Computed values

rev-vdW-DF2//r2SCAN+rVV10 gives atomic Cl adsorbed on hydroxylated α-Al2O3(0001), with 15.3 bridging OH per nm² (coverage 0.73 per nm²) (remark: not checked against measurements) an adsorption energy, defined as E(adsorbate/surface) − E(surface) − E(free adsorbate) of -1.17 eV and an E(adsorbate/surface) − E(surface) − ½E(Cl2) of 0.24 eV.
r²SCAN gives F segregated to the coincidence interface between Cu(111) and Ru(0001) (one solute atom per 0.72 nm², matched at 13:12 surface cells, rotated by 16.1°, Ru strained by -2.7% and -2.7%) (remark: this method missed its lab check; an idealized interface, with no sites tried inside the Ru; the conductor would break within itself first) a Rice-Wang embrittlement energy per solute atom, signed negative for embrittlers and positive for cohesion enhancers, solute ending up on the Ru fracture surface of -1.83 eV and a change in work of separation per unit area (solute on the Ru fracture surface) of -0.41 J m-2.
CCSD(T)//ωB97X-D3(BJ) predicts that the gas-phase ion-pair process e⁻ + HfF3(NH2) → HfF3⁺ + NH2⁻ + e⁻ (remark: not checked against measurements) has a minimum energy thermochemically required for the reaction at 0 K of 11.93 eV.
ωB97M-V//ωB97X-D3(BJ) gives the gas-phase dissociation GaMe2(NH3) → GaMe(NH3) + CH3 (remark: not checked against measurements) a D_0 of 1.60 eV.
rev-vdW-DF2 in Quantum ESPRESSO on VASP's geometries predicts that a parallel bilayer of BN midway between Ab Bc and Ab Ca stacking (sites lettered from the bottom, anions in capitals) (remark: not checked against measurements; sensitive to the choice of valence shells) has an energy relative to Ab Bc stacking of 4.16 meV per unit cell.
ωB97X-D3(BJ) gives the transition state of the gas-phase reaction Si(CH3)2(N(CH3)2)2 + Si(OH)(CH3)(OSiH3)2 → Si(CH3)(OSiH3)2(OSi(CH3)2(N(CH3)2)) + HN(CH3)2 (singlet path; second reactant: a molecular model of a silanol beside a methyl; surface modeled: a low-k organosilicate) a r(H–N) for the bond being formed of 1.04 Å and a Mayer bond order of the forming H-N bond of 0.84.
r2SCAN+rVV10 gives an unsupported 5-cation-layer ZrO2 (111) slab cleaved from the monoclinic P21/c phase (with 1 H2O taken up on each face per 49 Å² cell) (remark: not checked against measurements; sensitive to the arrangement of H) an absolute difference in E_vac between the top and bottom surfaces of 0.00 eV and a shift in bulk-based ionization potential from the bare-slab value (averaged over both surfaces) of -0.14 eV.
ωB97M-V//ωB97X-D3(BJ) gives gaseous InBr3(OMe2) (name: tribromo(dimethyl ether)indium) a Br 4p component of the MO emptied upon vertical ionization of 99 % and a root-mean-square radius of the orbital emptied on vertical ionisation of 1.9 Å.
rev-vdW-DF2//r2SCAN+rVV10 predicts that aniline adsorbed on H-terminated Si(110) (one H per top-layer Si atom) (1.25 nm² cell) (remark: not checked against measurements) has a ΔE_ads for the molecularly adsorbed state (negative = stable) of -0.48 eV.
PBEsol predicts that the Σ9 (110) twist grain boundary in bcc Ta (remark: not checked against measurements; the cut leaves faces that lie above the crystal's plain ones) has an interfacial work of separation of 4.91 J m-2.
ωB97M-V//ωB97X-D3(BJ) gives the gas-phase dissociation AlFBr⁺ → AlF + Br⁺ (remark: not checked against measurements) a 0 K dissociation energy of 5.74 eV.
r2SCAN+rVV10 gives a 6-atom Cu cluster on TiN(111), with a full layer of F in the places of the next N (unreacted with the surface) (remark: this method missed its lab check; an idealized termination) an energy of the heaped or upright form less the flat-lying form of -0.13 eV.
r²SCAN predicts that a silicon dangling bond backed by two Si and one O near the interface of SiO2 on Si0.75Ge0.25(001) biaxially strained to Si (0.7 Å into the Si0.75Ge0.25 from interface 2, total charge +1, reaction: Si-H + H in a bond of the channel → bare Si + H2) (remark: one path at one site in one model; the H2 is bound to the site; the same calculation in HSE06 missed its lab check) has a relative IS energy (reference: neutral dangling bond alone + H2 gas + hole at Ev of Si0.75Ge0.25) of -0.03 eV, an E(TS) − E(neutral DB) − E(H2, gas) − E(hole at Si0.75Ge0.25 VBM) of 0.96 eV and a product-state energy referenced to the neutral dangling bond alone, gaseous H2 and a hole at the valence band edge of Si0.75Ge0.25 of 0.39 eV.
HSE06 predicts that interstitial N (N_i) in rhombohedral ordered PbZr0.5Ti0.5O3 (R3m) (remark: a lower state may be missing; a further charge may be stable; this method missed its lab check) has a highest thermodynamically stable charge state of 3 e.
HSE06 gives interstitial Fe inside the layer in free-standing monolayer 2H-WSe2 (remark: the same atoms are lower as another defect; such sites, shapes and spins missed their lab check) a net spin magnetic moment (q = +2) of 2 μ_B, a nearest-neighbor distance of the Fe atom (to W) in the +2 charge state of 2.30 Å, a Fe Bader charge, charge state +2 of 0.36 e, a net spin magnetic moment (q = +1) of 3 μ_B, a nearest-neighbor distance of the Fe atom (to W) in the +1 charge state of 2.29 Å and a Fe Bader charge, charge state +1 of 0.36 e.
binary-encounter-Bethe (BEB) theory on Hartree-Fock orbitals with an ωB97M-V threshold gives gaseous CF3Cl (name: chlorotrifluoromethane) (remark: not checked against measurements) a total ionization cross section at an incident electron energy of 200 eV of 6.17 Å², a total ionization cross section at an incident electron energy of 500 eV of 3.99 Å² and a total ionization cross section at an incident electron energy of 1000 eV of 2.52 Å².
r2SCAN+rVV10 predicts that SF4 on H-precovered Ru(0001) at one monolayer, H in fcc hollows (coverage 0.99 per nm², intact) has a shortest nonbonded S···Ru distance between adsorbate S and surface Ru of 3.70 Å and a largest change in S-F bond length on adsorption of 0.007 Å.
binary-encounter-Bethe (BEB) theory on Hartree-Fock orbitals with an ωB97M-V threshold gives gaseous Mo(CO)3(PMe3) (name: tricarbonyl(trimethylphosphine)molybdenum) (remark: not checked against measurements; Hartree-Fock's electronic state may differ from DFT's) a total ionization cross section at an incident electron energy of 50 eV of 23.9 Å², a total ionization cross section at an incident electron energy of 70 eV of 25.6 Å², a total ionization cross section at an incident electron energy of 100 eV of 25.2 Å², a total ionization cross section at an incident electron energy of 200 eV of 20.5 Å², a total ionization cross section at an incident electron energy of 500 eV of 12.2 Å² and a total ionization cross section at an incident electron energy of 1000 eV of 7.46 Å².
r²SCAN gives an interstitial Bi in fluorinated silica glass (SiOF) containing 7% F (Fermi level at mid-gap) (remark: not checked against measurements; the glass is a bond-switching model) a lowest-energy charge state of 0.00 e.
r2SCAN on r2SCAN+rVV10 geometries predicts that the 180° domain wall on (11-20) in wurtzite Al0.833Lu0.167N (the armchair inversion boundary, one random arrangement of 240 sites) (remark: not checked against measurements; the path didn't fully converge) has a mean domain-wall motion barrier (rigid planar wall, one step) of 254 mJ/m².
scalar-relativistic PBE0 gives the isolated neutral Zn–Sb diatomic system (lowest electronic state found, relative to the separate atoms) (remark: not checked against measurements) an interaction energy ΔE_int at 0.3 Å of 9366.8 eV, an interaction energy ΔE_int at 0.35 Å of 6286.3 eV, an interaction energy ΔE_int at 0.4 Å of 4420.5 eV, an interaction energy ΔE_int at 0.45 Å of 3149.0 eV, an interaction energy ΔE_int at 0.5 Å of 2240.1 eV and an interaction energy ΔE_int at 0.6 Å of 1215.0 eV.
r²SCAN gives Mn solute at the Rh Σ5(210)[001] STGB (fcc) (substituting for Rh, 6.19 solute atoms per nm²) a nearest-neighbor Mn-Rh distance (shortest) of 2.80 Å, a Mn solute Bader net charge of 0.91 e, an increase in normal expansion over the pure, solute-free grain boundary of 0.08 Å and a m_Mn, magnetic moment of the Mn solute of 4.12 μ_B.
RPBE-D3//r2SCAN+rVV10 predicts that Cr(CO)6 adsorbed on OH-terminated amorphous HfO2 (6.7 OH nm⁻²) (coverage 0.84 per nm², intact) (remark: not checked against measurements; one small patch, and a learned potential made the glass) has an adsorption energy, defined as E(adsorbate/surface) − E(surface) − E(free adsorbate) of -0.72 eV.
ωB97M-V//ωB97X-D3(BJ) predicts that the gas-phase dissociation i-C3F7⁻ → CF3CF⁻ + CF3 (parent molecule: heptafluoroisopropyl radical) (remark: not checked against measurements) has a 0 K dissociation energy of 4.51 eV.
PBEsol on rescaled r2SCAN geometries gives interstitial N (N_i) in hexagonal Ti (P63/mmc) (most stable site, N next to 6 Ti, N taken from N2 gas) (remark: the same calculation in r2SCAN missed its lab check on heats of solution) a solution energy E_sol excluding zero-point energy of -4.14 eV and a ΔE_sol (with r2SCAN ZPE correction) of -4.12 eV.
PBEsol (partly with r2SCAN force constants) + T-matrix and Boltzmann transport predicts that a substitutional Te impurity at the C site (Te_C) in 3C-SiC (charge +2, no free-carrier scattering, 1e20 defects/cm³) (remark: the same calculation in r2SCAN missed its lab check on dopants that give free carriers; the defect's scattering is probably a little low; may not be converged in the phonon mesh) has a phonon thermal conductivity at 300 K with defect-induced force-constant changes but no mass difference of 291 W/mK.
transition-state theory on rev-vdW-DF2//r2SCAN+rVV10 predicts that tricarbonyl(trimethylenemethane)ruthenium adsorbed on a full inhibitor layer of 3-hexyne (bound by hexyne → C6H9* + ½ H2; 3.3 per nm²), less one molecule per cell, on bare Mo(110) (1.54 nm² cell) (remark: not checked against measurements; with estimated vibrations) has an Arrhenius desorption activation energy of the intact molecule at 250 °C of 1.50 eV, a lg(k_des/s⁻¹), molecular desorption, T = 150 °C of 2.1, a lg(k_des/s⁻¹), molecular desorption, T = 250 °C of 5.6 and a lg(k_des/s⁻¹), molecular desorption, T = 350 °C of 7.9.
rev-vdW-DF2//r2SCAN+rVV10 predicts that the reaction O-H* + Ru(tmm)(CO)3 → O-Ru(CO)3(tmm·H)* (Ru(tmm)(CO)3 = tricarbonyl(trimethylenemethane)ruthenium) at a full inhibitor layer of (dimethylamino)trimethylsilane (bound by SiMe3(NMe2) + H* → SiC3H9* + C2H7N; 3.4 per nm²), less one molecule per cell, on amorphous InGaZnO4 with 6.9 OH per nm² (1.16 nm² cell) (remark: not checked against measurements; from a constrained structure, not a true saddle; one patch of a glass that a learned potential made; the slab has a lower form; the true top may be higher) has an apparent activation energy relative to the separated reactants of 1.56 eV, an activation barrier relative to the adsorbed state of 2.04 eV and a transition-state destabilization by the inhibitor (positive if raised), inhibited minus uninhibited surface at their respective best sites of 1.17 eV.
transition-state theory on rev-vdW-DF2//r2SCAN+rVV10 predicts that the reaction C5H13O3Si* + H* → C5H14O3Si at a full inhibitor layer of trimethoxy(propyl)silane (bound by Si(nPr)(OMe)3 + H* → SiC5H13O2* + CH4O; 2.8 per nm²) on a-SiO2 slab with 4.1 surface OH per nm² (1.45 nm² cell) (remark: r2SCAN+rVV10 missed its lab check on layers' densities and losses; a higher saddle may lie on the way; one patch of a glass that a learned potential made; the slab has a lower form; with estimated vibrations) has a lg(k_forward/s⁻¹) at 250 °C of -18.8.
r2SCAN-D4//ωB97X-D3(BJ) gives electron-attachment-induced dissociation of gaseous AuBr into Br⁻ and a neutral gold atom (remark: not checked against measurements) a minimum energy thermochemically required for the reaction at 0 K of -0.58 eV.
optB88-vdW//rev-vdW-DF2 gives an adlayer of EtCp on Ni-terminated δ-Ni2Si(100) (axes b < a < c) (1.57 nm² cell) (remark: not checked against measurements; lies above a mixture of thinner and denser layers in rev-vdW-DF2) an adlayer formation energy per adsorbate at 3.2/nm², with gaseous CH4 and H2 as reference states of 6.10 eV.
B3LYP-D4/C-PCM predicts that the SiF3–CH3 molecule in water (before any attack on the bond shown by the dash) has a distance between the central Si and the leaving C of 1.815 Å.